Q: What does DFT-PBEsol give for Y2Co4Si3P (P4mm) (spins alternating (101) planes)?
A: The density is 6.299 g cm⁻³ and the ⟨d<sub>NN</sub>⟩ is 2.379 Å.

Task: estimate the DFT-r2SCAN result for Cu<sub>3</sub>Bi (I4/mmm, #139).
Answer: density 10.58 g cm⁻³, ⟨d<sub>NN</sub>⟩ 2.809 Å, a 3.976 Å, unit-cell edge length c 7.935 Å and ⟨d⟩ from the Cu site to its 12 NNs 2.810 Å